{"formula": "initially pristine (10-10) surface of β-Si3N4 in which 4.5 nitrogen atoms per nm² have each been exchanged for 3 F", "case": "surface unit cell of 1.32 nm²", "xc": "HSE06//r2SCAN+rVV10", "remark": "a rebuilt layer, which a real surface needn't reach", "vacuum level shift relative to the unmodified surface, referenced to the electrostatic potential deep in the slab [eV]": 0.84}
{"formula": "originally pristine wurtzite-type ZnO(10-10) surface carrying 1.5 H adatoms per nm²", "case": "surface unit cell of 1.34 nm²", "xc": "r2SCAN+rVV10", "vacuum level shift relative to the unmodified surface, referenced to the electrostatic potential deep in the slab [eV]": 0.12}